At the GGA-PBE level, La2Y2Lu2O9 in P3m1 (-1.2% uniaxial strain along [0001]) (remark: doubtful) shows a hole conductivity effective mass (directional harmonic mean) of 5.460 m₀.

According to GGA-PBEsol, a nanosheet of ordered GaSe0.75S0.25 (+0.5% biaxial strain in its plane) (remark: doubtful) has a hole conductivity effective mass (directional harmonic mean) of 2.818 m₀.

At the LDA level, ordered Mg0.5Zn0.5Cl2 in P-4m2 (+2% uniaxial strain along [110], other dimensions held) (remark: doubtful) shows a hole conductivity effective mass (directional harmonic mean) of 1.783 m₀.

According to rSCAN, LiPb2ReO6 (lithium lead rhenium oxide) in Fm-3m has a hole conductivity effective mass (directional harmonic mean) of 0.483 m₀.

According to GGA-PBE, Mg2TiGeO6 in R3 (-2% biaxial strain in the (0001) plane) (remark: doubtful: the differences between the cells may be largely numerical noise or rounding) has a hole conductivity effective mass (directional harmonic mean) of 1.357 m₀.

According to GGA-PBE, cadmium metasilicate (CdSiO3) in R32 (remark: doubtful) has a hole conductivity effective mass (directional harmonic mean) of 1.335 m₀.

According to rev-vdW-DF2, ordered W0.25Mo0.75S2 in Cm has a hole conductivity effective mass (directional harmonic mean) of 0.681 m₀.

In experiments on unstrained AlSb (zincblende, F-43m), the hole mass is 0.4 m_e (300 K). At the AM05 level, wurtzite aluminum antimonide (+1.5% biaxial strain in the (0001) plane) shows a hole conductivity effective mass (directional harmonic mean) of 0.195 m₀.

At the PBE+D3(BJ) level, α-quartz silica (-0.5% biaxial strain in the (0001) plane) (remark: doubtful) shows a hole conductivity effective mass (directional harmonic mean) of 3.272 m₀.

According to GGA-PBE, lead scandium tantalate (Pb2ScTaO6) in Pmm2 (remark: doubtful) has a hole conductivity effective mass (directional harmonic mean) of 0.593 m₀.

According to PW91, Li2HfMoO6 (lithium hafnium molybdenum oxide) in C2 (remark: doubtful) has a hole conductivity effective mass (directional harmonic mean) of 2.145 m₀.

At the vdW-DF2 level, Si2GeO6 in C2 (-1% biaxial strain in the (001) plane) (remark: doubtful) shows a hole conductivity effective mass (directional harmonic mean) of 4.029 m₀.

At the GGA-PBEsol level, ZnAl2ZrN4 (zinc aluminum zirconium nitride) in Pm (at 6 GPa) (remark: doubtful) shows a hole conductivity effective mass (directional harmonic mean) of 1.964 m₀.

At the GGA-PBE level, ScBa2NbO6 in P4/mmm (+4.5% biaxial strain in the (001) plane, other dimensions held) shows a hole conductivity effective mass (directional harmonic mean) of 1.725 m₀, an energy difference ΔE with respect to the unstrained lattice of 56.69 meV per atom and a mean in-plane stress (negative in compression) of 12.53 GPa.

At the r2SCAN+D3(BJ) level, calcium carbonate (CaCO3) in Pnma (+0.8% biaxial strain in the (001) plane) (remark: doubtful) shows a hole conductivity effective mass (directional harmonic mean) of 2.801 m₀.

At the r²SCAN level, cubic ZrO2 in Fm-3m shows a hole conductivity effective mass (directional harmonic mean) of 0.700 m₀.

At the GGA-PBEsol level, ScInAlN3 in Cm (-1.2% biaxial strain in the (001) plane) (remark: doubtful) shows a hole conductivity effective mass (directional harmonic mean) of 1.106 m₀.

According to GGA-PBE, Cs5RbBr6 in P2/m (remark: doubtful) has a hole conductivity effective mass (directional harmonic mean) of 1.416 m₀.

According to LDA, a nanosheet of calcium chloride (CaCl2) (-1.5% uniaxial strain in its plane, at right angles to a shortest lattice vector) (remark: doubtful) has a hole conductivity effective mass (directional harmonic mean) of 2.918 m₀.

At the GGA-PBEsol level, Sn2GeSiO8 in Pm (+3% biaxial strain in the (001) plane) shows a hole conductivity effective mass (directional harmonic mean) of 1.744 m₀, an energy difference ΔE with respect to the unstrained lattice of 16.99 meV per atom and a mean in-plane stress (negative in compression) of 8.880 GPa.

At the GGA-PBEsol level, a nanosheet of ordered HfS1.5Se0.5 shows a hole conductivity effective mass (directional harmonic mean) of 0.205 m₀.

At the mBJ level, Mg3CdZn2O6 (magnesium cadmium zinc oxide) in Cm (remark: doubtful) shows a hole conductivity effective mass (directional harmonic mean) of 1.691 m₀.

At the r²SCAN level, InGaY2N4 (indium gallium yttrium nitride) in Pm (remark: doubtful) shows a hole conductivity effective mass (directional harmonic mean) of 1.899 m₀.

According to GGA-PBE, yttrium tantalate (YTaO4) in P-4m2 (at 6 GPa) has a hole conductivity effective mass (directional harmonic mean) of 1.299 m₀.